Computed values

orthorhombic ZrSi2(010) surface [Cmcm], outer planes as cut: Si2/Zr/Si/Si at depths of 0.0/2.1/2.9/4.5 Å, axes: 3.7 × 14.8 × 3.7 Å / optB88-vdW//rev-vdW-DF2 (remark: not checked against measurements) / work function: 5.41 eV; vs observed: ZrSi2 (Cmcm): work function 3.8 eV (298 K)